Calculated properties

When SiH2Cl2 on clean ZrN(100) (non-dissociative adsorption, θ = 0.73 nm⁻²) is calculated with r2SCAN+rVV10 (remark: at best metastable, as a reacted form is lower in r2SCAN+rVV10), the shortest bond from adsorbate Cl to surface Zr is 2.69 Å, the shortest bond from adsorbate Si to surface N is 1.73 Å, the maximum change in Si–Cl bond length upon adsorption is 0.259 Å and the maximum change in Si–H bond length upon adsorption is 0.048 Å.